Calculated properties

DD-PBE0 on HSE06 geometries predicts that Mo on Hf's site in monoclinic HfO2 (P21/c) (charge 0, spin 1, about C1 symmetry, nucleus: O with 1 Mo at 2.01 Å and 2 Hf at 2.06 to 2.15 Å, 2.01 Å from the atom with the most spin) has an isotropic ¹⁷O hyperfine coupling a of -1.41 MHz, an axial ¹⁷O hyperfine coupling b (A∥ = a + 2b) of -2.57 MHz, a quadrupole coupling eQVzz/h of ¹⁷O of -2.39 MHz and a net spin on the atom (in its Voronoi cell) of 0.052 electrons. r2SCAN on HSE06 geometries gives an As–O defect pair (As_Si–O_i) in α-quartz SiO2 (P3_221, no. 154) (charge 0, spin 1/2, about C1 symmetry, nucleus: O with 1 Si at 1.62 Å and 1 As at 1.78 Å, 2.2 Å from the atom with the most spin) (remark: in a test radical the isotropic part was over 25% off the all-electron value) an isotropic ¹⁷O hyperfine coupling a of -25.0 MHz and an axial ¹⁷O hyperfine coupling b (A∥ = a + 2b) of -33.7 MHz.